r2SCAN on r2SCAN+rVV10 geometries run on free-standing (-111) slab of monoclinic (P21/c) ZrO2 with 6 cation layers, indium doping in the outermost cation plane, 2 In in place of Zr plus 1 O vacancy per 44 Å², bare surfaces (remark: not checked against measurements) finished: incorporation energy per In dopant from C-type In2O3, with monoclinic ZrO2 as by-product = 0.192 eV per In, change in vacuum-level discontinuity on dopant incorporation (surface near the dopants minus remote surface) = -0.49 eV